1. W3MoO12 (space group I4mm), +2% biaxial strain in the (110) plane: DFT-HSE06 out-of-plane strain ε⊥ for the (110) orientation -1.454 %
2. Sr₂CaSe₃ (space group Cmcm, #63): SevenNet-0+D3(BJ) (machine-learned potential) volume per atom 29 Å3/atom
3. Cs₂YScO₄ (space group P3̄m1, #164): DFT-r2SCAN bulk modulus 93 GPa
4. Ga₄Al₄P₅As₃ (space group Pmm2, #25): GAM calculated band gap Eg 1.5 eV